First-principles data

Crystal  Space group  Case  Theory  Result
RbK2I3  P-3m1  neutral vacant Rb site (VRb), 24-atom cell, from the pure elements  PBEsol  defect formation energy 4.3 eV
UBi2O6(11-20)  P-3m1  5.8 Å film  PBEsol  theoretical bandgap energy 1.4 eV
aluminum diboride  P6/mmm  O substituting for B (OB), 3.12% O  HSE06  density of electronic states g(E) within roughly 0.4 eV on either side of the Fermi level 0.107 states/eV per atom
Cu2GaAsSe4(100)  I-42m  8.5 Å film  r2SCAN  average distance from each atom to its closest neighbor 2.381 Å; slab thickness between the outermost nuclei 8.305 Å; minimum distance between any two atoms 2.307 Å
Au4Ag5  I4/mmm  -  r2SCAN  unit-cell edge length a 8.735 Å; c-axis length 4.106 Å; crystal density 14.07 g/cm³; average distance from each atom to its closest neighbor 2.897 Å; minimum distance between any two atoms 2.895 Å
Ba6Au2Al  Fmmm  neutral vacant Ba site (VBa) (9-fold site), 27-atom cell  r2SCAN  mean outward relaxation of the nearest neighbours around the defect -0.043 Å; maximum host-atom displacement Δr_max 1.170 Å
TiRhCu4  F-43m  Sc substituting for Ti, 1 in 4  N12  substitution energy -0.5 eV
GaB2As2Sb  Cm  neutral F in an interstitial position (F_i), 30-atom cell  r2SCAN  maximum host-atom displacement Δr_max 0.142 Å